Computed values

crystal & case & method & first-shell O bond distance (max.) [Å] & lattice strain Δd/d$_{0}$ of the (001) planes [%] \\
\hline
N-niobium(V) oxide & (001) plane strained biaxially by -3.6% & HSE06 & 1.966 & 1.428 \\